KTlTeCl$_6$ [P4$_2$/mmc] by PET-OMat-S (machine-learned potential) → maximum zone-centre vibrational frequency of the computational cell 283.2 cm^-1, total-energy difference E − E(ordered F$\bar{4}$3m) 0.262 meV atom⁻¹